First-principles data

Calculations on a C atom (in C4F6; bonded to 2 C and F) of reacted hexafluorobutadiene (inserted into a surface Ge-Si bond) on Si0.5Ge0.5(100) slab with one Si-bound OH and one Ge-bound H per dimer, alternating between the two sides of the row (coverage 0.82 per nm²) with r2SCAN on r2SCAN+rVV10 geometries (remark: one random arrangement of the alloy; other products may be lower; less sure, as electrons probably drifted into a level that the hole pulls down) yield a net Bader charge of the core-ionized carbon atom, core-hole charge included of -0.52 e and an adsorbate Bader electron gain in the core-hole state (overstates charge transfer) of 0.31.
With r2SCAN on r2SCAN+rVV10 geometries, we obtain for a C atom (in C4H12N2Ti; bonded to 3 H and N; C-N 1.46 Å; one of 3 alike) of the adsorbed product of the step Ti(NMe2)3* → Ti(NMe2)2* + NMe2* (earlier: Ti(NMe2)4 dissociates at its bond to NMe2) on bare Mo(110) (coverage 0.89 per nm²) (remark: the product may have lower forms) a Q_Bader of C (ground state) of 0.28 e, a net Bader charge of the core-ionized carbon atom, core-hole charge included of -0.80 e and an adsorbate Bader electron gain in the core-hole state (overstates charge transfer) of 0.62.
Calculations on a C atom (in a molecule with no bond to the surface; bonded to 2 H and 2 C; one of 2 alike) of intact adsorbed (benzene)(1,3-cyclohexadiene)ruthenium on surface-hydroxylated (0001) α-Al2O3 (areal density of bridging OH = 15.3 nm⁻²) (coverage 0.73 per nm²) with r2SCAN on r2SCAN+rVV10 geometries yield a Q_Bader of C (ground state) of 0.07 e, a net Bader charge of the core-ionized carbon atom, core-hole charge included of -1.06 e and an adsorbate Bader electron gain in the core-hole state (overstates charge transfer) of 0.05.
With r2SCAN on r2SCAN+rVV10 geometries, we obtain for a C atom (in C6H14N; bonded to 3 H and C; one of 4 alike) of the adsorbed product of the step SiH3(NiPr2) → SiH3* + NiPr2* on bare Cu(111) (coverage 1.14 per nm²) (remark: the product may have lower forms) a Q_Bader of C (ground state) of 0.00 e, a net Bader charge of the core-ionized carbon atom, core-hole charge included of -1.09 e, an adsorbate Bader electron gain in the core-hole state (overstates charge transfer) of 0.51 and an initial-state C 1s CLS range over like atoms (max − min) of 0.09 eV.